{"formula": "GeTeSe (13.3% Se)", "sg": "R3m", "case": "disordered solid solution", "xc": "r2SCAN+rVV10", "formation energy [eV per atom]": -0.06}
{"formula": "CaMn(CO3)2", "sg": "R-3", "xc": "r2SCAN+U", "formation energy [eV per atom]": -2.19}
{"formula": "HfTi3C4", "sg": "Pm-3m", "xc": "r²SCAN", "formation energy [eV per atom]": -0.95}
{"formula": "ZrHTeI", "sg": "R3m", "xc": "r2SCAN+rVV10", "formation energy [eV per atom]": -0.96}
{"formula": "Ni3Ge0.25Ga0.75", "sg": "Pm-3m", "case": "disordered solid solution", "xc": "r²SCAN", "formation energy [eV per atom]": -0.27}
{"formula": "GaNH2", "sg": "P3m1", "xc": "r2SCAN+rVV10", "formation energy [eV per atom]": -0.36}
{"formula": "Li3VO4·8H2O", "sg": "P1", "xc": "r2SCAN+rVV10", "formation energy [eV per atom]": -1.45}
{"formula": "In3AlP4", "sg": "P-43m", "xc": "r²SCAN", "formation energy [eV per atom]": -0.46}
{"formula": "Sr3NiRhO6", "sg": "R-3c", "xc": "r²SCAN", "formation energy [eV per atom]": -2.17}
{"formula": "Zr3GeO8", "sg": "I-42m", "xc": "r²SCAN", "formation energy [eV per atom]": -3.27}
{"formula": "Co2Fe0.75Hf0.25Al", "sg": "Fm-3m", "case": "random alloy", "xc": "r²SCAN", "formation energy [eV per atom]": -0.40}
{"formula": "Ru0.5Ir0.5O2", "sg": "P42/mnm", "case": "disordered solid solution", "xc": "r²SCAN", "formation energy [eV per atom]": -1.08}